monoclinic V2PuRbO8 [C2/m]
functional: r²SCAN+U
Pu magnetic moment: 2.74 μB

rhombohedral Au3Pt2 [R-3m]
functional: DFT-r2SCAN
enthalpy of formation: 0.02 eV/atom

Tc3P [I-42m]
functional: DFT-r2SCAN
unscreened Drude ħω_p: 1.89 eV
smallest eigenvalue of the unscreened plasma frequency tensor: 1.74 eV
αs (opaque sample): 35 %
T_lum (film thickness 10 nm): 11 %
energy width ΔE of the hyperbolic window: 0.00 eV
interband ε2 averaged over 800–2500 nm: 71

ErCu2In [Fm-3m]
functional: DFT-r2SCAN
mean net atomic charge of Er from Bader analysis: 1.48 e
mean net atomic charge of Cu from Bader analysis: -0.64 e
mean net atomic charge of In from Bader analysis: -0.21 e